Simulation summary

bare AlN (10-10) substrate, surface N atom (bonded to 3 Al, and to C of the adsorbate; level with the adsorbate-free surface's top heavy atom) beside intact adsorbed Ru(EtCp)2, coverage 0.59 per nm² by PBEsol ΔSCF on r2SCAN+rVV10 geometries (remark: its lab check passed, but had no case like this; partly dissociated, with a bond stretched by over 18%) → E_B(N 1s) (adsorbate-free surface E_vac = 0, calibrated to one experimental line) 402.11 eV, N 1s CLS relative to the substrate component 0.76 eV
Si(100)-(2×1) passivated with one H per dimer atom (two per dimer) at an adsorbed HF coverage of 5.1 per nm², removal of one surface atom as SiF4(g), 1.18 nm² cell by r2SCAN+rVV10 (remark: not checked against measurements; a rebuilt layer, which a real surface needn't reach; an upper bound) → E_removal (easiest site found, any ligands from the surface) 2.51 eV
interstitial H in amorphous In-W oxide (In:W = 5:1), mean over sites, Fermi level at the conduction band minimum, against ½H2 by DD-PBE0 (remark: a learned potential made the glass; not checked against measurements; single trapped electrons weren't searched, and may be lower in hybrids) → E_form, charge state +1 -0.24 eV, E_form, charge state -1 -0.21 eV, formation energy E_f of the -1 charge state (-1 state restricted to the hydride) 0.57 eV
α-Al₂O₃, substitutional hafnium on the aluminum site paired with interstitial oxygen, charge 0, spin 1/2, about C1 symmetry, nucleus: O with 3 Al at 1.84 to 1.98 Å and 1 O at 1.88 Å, with the most spin by HSE (remark: this charge is never the stable one) → smallest-magnitude principal value of the ¹⁷O hyperfine tensor 30.6 MHz, ¹⁷O HFC principal value A_ii (second largest in magnitude) 31.2 MHz, ¹⁷O principal hyperfine coupling constant (largest in magnitude) -246 MHz, core-polarisation term of the isotropic ¹⁷O HFCC 78.5 MHz
orthorhombic Si₂CN₄ in Aea2, #41, interstitial palladium by DD-RSH-CAM (remark: a lower state may be missing; the carriers may be the host's own; a charge may not be stable; this method missed its lab check) → lowest stable charge state -4 e
amorphous Ga-Zn-O with Ga:Zn = 5:1, Zn atom (bonded to 5 O; to 4 O without the defect; 3.19 Å from the defect) at interstitial H (charge -1; as a hydroxyl; nearest metals Ga at 2.3 Å, Zn at 2.4 Å, Ga at 2.6 Å, Ga at 3.1 Å and Zn at 3.2 Å) by r²SCAN (remark: such values missed their lab check; a learned potential made the glass; metals trap two of the electrons) → C_Q(⁶⁷Zn) 13.3 MHz, asymmetry parameter η of the electric field gradient tensor 0.67
the gas-phase reaction La(OtBu)3 + NH3 → La(NH2)(OtBu)2 + tBuOH by PBE0-D3(BJ) (remark: not checked against measurements) → reaction entropy at 298 K and 1 bar 44 J/(mol K)
a-In₂O₃, In atom (bonded to 6 O at 2.10 to 2.29 Å) (the lower in coupling of 2 such), defect-free, quenched sample 7 by r2SCAN with semicore states (remark: such values missed their lab check, which had only other elements; a learned potential made the glass) → ¹¹⁵In nuclear quadrupole coupling constant (C_Q) 97 MHz
wurtzite GaN, substitutional phosphorus on the nitrogen site paired with interstitial nitrogen, charge 0, spin 1/2, about Cs symmetry, nucleus: Ga with 4 N at 1.90 to 1.94 Å and 1 P at 2.67 Å, 2.67 Å from the atom with the most spin, mean of 2 alike by DD-PBE0 on HSE06 geometries (remark: the isotropic part lacks core polarization) → ⁶⁹Ga isotropic hyperfine coupling 44.9 MHz, dipolar hyperfine coupling T(⁶⁹Ga) (A∥ = A_iso + 2T) 7.68 MHz
slab of Ge(111) whose top-layer atoms are each capped with one H, etch step (*Ge)Si(OH)3 + HF(g) → *GeH + SiF(OH)3(g) (HF breaking the last Si-Ge back bond), 1.25 nm² cell by r2SCAN+rVV10 (remark: its k-points omit Γ, so the gap may be too wide) → lowest unoccupied energy level of the slab relative to vacuum after the reaction step and removal of any gaseous product -3.20 eV
gas-phase dissociative electron attachment e⁻ + RhCp(NCMe) → Rh(NCMe)⁻ + Cp, NCMe: acetonitrile by B2GP-PLYP-D3(BJ)//ωB97X-D3(BJ) (remark: not checked against measurements; a ground state's spin is unsure; an electronic state is unsure) → minimum energy thermochemically required for the reaction at 0 K 3.39 eV
monoclinic HfO₂ in P2₁/c, #14, substitutional barium on the hafnium site paired with substitutional carbon on the oxygen site, charge +1, spin 1/2, on the O site with 3 Hf at a mean 2.08 Å, about C1 symmetry, nucleus: Hf with 6 O at 2.07 to 2.22 Å and 1 C at 2.37 Å, 2.37 Å from the atom with the most spin by PBEsol on HSE06 geometries (remark: this charge is never the stable one) → net spin within the atom's Voronoi cell 0.023 electrons
monolayer SnS2 on a polar monolayer of α-In2Se3-type Al2Se3, 1×1 on 1×1 cells, the polar layer strained to fit, the polar layer's dipole towards SnS2, which lies on its fourfold side by optB86b-vdW (remark: not checked against measurements; rough, as the gap is nearly or fully closed; sensitive to the choice of valence shells) → energy per unit area required to separate the layers 21.33 meV/Å², vdW gap d_vdW (atomic plane to atomic plane) 3.110 Å
antipolar orthorhombic (Pbca) HfO2 with Lu on 6.25% of the cation sites and compensating vacancies on 1.56% of the O sites, clamped to the polar phase's (111) plane at +2% biaxial strain, in its own lowest orientation, one quasi-random Hf30Lu2O63 cell by LDA (remark: not checked against measurements) → shortest lattice parameter of the pseudocubic cell 5.010 Å, middle pseudocubic lattice parameter 5.065 Å, longest edge of the pseudocubic cell 5.219 Å
4H-SiC, substitutional boron on the silicon site paired with substitutional boron on the silicon site, 4H polytype, charge -1, C1 symmetry by r²SCAN → mean B–C distance over 3 neighbors of the defect B with the shorter nearest-C distance 1.661 Å, d(B–C) (4th shortest bond at the defect) 1.672 Å, net μ_spin 1 Bohr magnetons
V_O near an interface of HfO₂/SiO₂/Si(001), 0.1 Å into the amorphous HfO2 from interface 3, the second interface of SiO2 with HfO2, at a site bonded to 2 Hf + 1 Si by TASK (remark: one site in one model; shallow levels aren't counted) → Fermi-level-independent charge state within the band gap of Si 0.00 e
SnS-type single-layer SiGeSeTe (top sublayer Si + Se, bottom sublayer Ge + Te), relaxed from a polar start by r2SCAN+rVV10 (remark: not checked against measurements; the polarization's branch is taken from another method; another form is lower than the polar one) → 2D polarisation P_∥ parallel to the layer 507 pC/m, metal-ion effective charge averaged over its polar off-centering 5.1 e
SnO₂ (amorphous), reaction Sn-O + NH3 → Sn-NH2 + H-O of one molecule with one Sn-O bond, at one 2.07 Å bond picked as typical, with the attacked Sn bonded to 5 O, and the leaving O to 3 Sn at angles of 113° and 128° to the bond by r2SCAN+rVV10 (remark: not checked against measurements; a learned potential made the glass; other bonds change too; the search is unsure in glasses with a metal; includes a lasting rearrangement of the glass) → pre-reactive complex energy relative to the separated reactants (free molecule and empty glass) 1.67 eV
*AlHF₂ → *AlHF + *F over Ir(111) by harmonic transition-state theory on optB88-vdW//rev-vdW-DF2 (remark: the same calculation in rev-vdW-DF2 missed its lab check on barriers; no saddle was found on the path) → log₁₀ of the surface reaction probability per collision from the gas phase at 300 °C 0.0
Ga dangling bond back-bonded to three As atoms near the HfO₂/GaAs(110) interface, 1.0 Å into the GaAs from interface 1, the upper (110) face of GaAs against HfO2, total charge 0, reaction: Ga• + H2O → Ga-OH + H by LC-ωPBE (remark: one path at one site in one model; the released atom ends up bonded, not free; may include a change elsewhere in the stack; not checked against measurements) → activation energy of the reverse reaction 1.06 eV
polar orthorhombic (Pca21) HfO2 with Y on 12.5% of the cation sites and Mo on 6.25% of the cation sites, stress-free, one quasi-random Hf26Y4Mo2O64 cell, lowest unconstrained path found for polarization reversal in 32 formula units by HSE06 on r2SCAN+rVV10 geometries (remark: the saddle is unconfirmed) → calculated bandgap (at the transition state) 3.2 eV
Al(CH₃)₂ on the Al/Rh-terminated (110) surface of RhAl at an initial Cl coverage of 5.9 atoms nm⁻², 1.01 nm² cell by rev-vdW-DF2 (remark: this method missed its lab check on clean surfaces) → formation energy relative to Al(s), CH₄(g) and H₂(g) -0.20 eV, E_ads − E_ads(clean surface), positive if weaker -0.08 eV
(0001) surface of LaF₃, ligand transfer F* + BCl3 → Cl* + BFCl2, which hands Cl to a top La atom (originally bonded to 9 F; already with 2 Cl in place of as many F), 1.33 nm² cell by HSE06-D3(BJ)//r2SCAN+rVV10 (remark: r2SCAN+rVV10 missed its lab check on barriers; a more strongly bound state lies off this path; other bonds change too; the saddle may be that of another motion) → E_a,overall (largest rise from any state to a later one, incl. desorption) 0.54 eV
cubic NiSi₂ in Fm-3m, #225, iridium diffusing by the vacancy mechanism, on Ni's site, paired with a vacancy of Ni by r²SCAN → Bader atomic charge of iridium in the transition-state configuration -1.47 e, magnetic moment of Ir at the transition state 0 Bohr magnetons, relaxation volume at the saddle point 8.0 Å³, d_min(Ir-Si) at the TS 2.34 Å, d_min(Ir-Ni) at the TS 2.53 Å
gas-phase reaction NbCl5(NH3) → NbCl5 + NH3 by a collision-limit estimate on r2SCAN-D4//PBE0-D3(BJ) (remark: not checked against measurements) → upper bound on log10(k∞/s⁻¹) at 200 °C 5.6, upper bound on log10(k∞/s⁻¹) at 300 °C 7.5, upper bound on log10(k∞/s⁻¹) at 400 °C 8.9
amorphous In-Ga-O with In:Ga = 2:1, 15 O atoms (those within 4 Å of the defect) at an O vacancy holding one H (charge -1; as H on metal; the missing O was bonded to 1 In and 2 Ga; nearest metals In at 1.7 Å, Ga at 1.9 Å, Ga at 2.4 Å, In at 3.2 Å and Ga at 3.4 Å) by r²SCAN (remark: not checked against measurements; a learned potential made the glass; it may ionize in a larger cell; metals trap two of the electrons, and in HSE06 such forms are almost never as stable as charge +1; without the cell's charged background, about 0.2 eV higher per unit of positive charge) → initial-state contribution to the mean oxygen 1s binding-energy shift from the same atoms in the absence of the defect -0.06 eV
cubic MgO in Fm-3m, #225, substitutional gold on the magnesium site, charge 0, spin 1/2, about D4h symmetry, nucleus: Mg with 6 O at 1.93 to 2.13 Å, 4.3 Å from the atom with the most spin, mean of 2 alike by HSE (remark: the isotropic part lacks core polarization) → ²⁵Mg HFC principal component A_ii (smallest in magnitude) 0.59 MHz, principal value of A(²⁵Mg) with the second-largest magnitude 0.59 MHz, principal value of A(²⁵Mg) with the greatest magnitude 0.59 MHz
amorphous InGaZnO4 (cooled at 3 K/ps), Ga atom (with a share of the trapped electrons; neighbours O at 1.83, 1.84 and 1.93 Å; nearest metal Ga at 2.35 Å; 1.66 Å from the defect) at an O vacancy holding one H (charge -1; as H on metal; the missing O was bonded to 3 Ga; nearest metals Ga at 1.7 Å, Ga at 2.0 Å, Ga at 2.2 Å, Ga at 3.0 Å and Zn at 3.3 Å) by r²SCAN (remark: a learned potential made the glass; metals trap two of the electrons, and in HSE06 such forms are almost never as stable as charge +1) → change in s-orbital occupation in the atomic sphere relative to the same atom in the defect-free structure 0.06
α-cristobalite SiO2(101) with 4.9 single silanols per nm², reaction O-SiH3* + MeOH → O-SiH2(OMe)* + H2 (co-reactant's ligand exchange; following O-H* + SiH3(NiPr2) → O-SiH3* + HNiPr2; the grafted Si is bonded to one O of the surface), 1.63 nm² cell by transition-state theory on RPBE//r2SCAN+rVV10 (remark: r2SCAN+rVV10 missed its lab check on barriers; a higher saddle may lie on the way) → log10(k/s⁻¹) from the adsorbed state at 300 °C -1.7, log10(k/s⁻¹) from the adsorbed state at 400 °C 0.0
gas-phase conversion of SiHCl(CH₃)₂ to SiH₂ClCH₃ via protonolysis by H₂ with release of CH₄ by transition-state theory with Eckart tunneling on PW6B95-D3(BJ)//ωB97X-D3(BJ) (remark: the same calculation in ωB97M-V missed its lab check on rates) → log10(k_∞/cm³ molecule⁻¹ s⁻¹) at 100 °C -50.4, log10(k_∞/cm³ molecule⁻¹ s⁻¹) at 200 °C -42.4, log10(k_∞/cm³ molecule⁻¹ s⁻¹) at 300 °C -37.2, log10(k_∞/cm³ molecule⁻¹ s⁻¹) at 400 °C -33.5
metal-ferroelectric-metal stack of (111)-oriented Pca2_1 Hf₀.₅Zr₀.₅O₂ and Ir(111) electrodes at zero bias, 6 cation planes thick, ordered alloy, fcc Ir strained to fit the film, abrupt single-domain model, polarization counted from cubic fluorite, with 1 O added for each outermost cation at its top interface, polarized toward the top interface by TASK on r2SCAN+rVV10 geometries (remark: the same calculation in HSE06 missed its lab check) → Φ_n (P pointing away from the interface) 2.66 eV, Schottky barrier for electrons Φ_Bn (P toward the contact) 3.73 eV, hole barrier height for polarization directed away from the interface 2.66 eV, hole injection barrier at the electrode to which the polarization points 1.59 eV
Ti substituting for Al at the coincidence interface of RuAl(110) with Si-terminated 3C-SiC(111), one solute atom per 1.64 nm², matched at 13:20 surface cells, rotated by 16.1°, SiC strained by 0.8% and -1.3% by GGA-PBEsol (remark: not checked against measurements; an idealized interface, with no sites tried inside the SiC) → ΔE_seg for the lowest-energy segregation site, bulk RuAl substitutional reference (negative = attractive) -0.04 eV